Simulation summary

Q: What does DFT-r2SCAN give for Ti2TaNbBi2 [P21/m] (2 + 2 superlattice)?
A: The average distance d_avg from Nb to the 10 nearest atoms is 2.997 Å and the average distance d_avg from Ta to the 10 nearest atoms is 2.993 Å.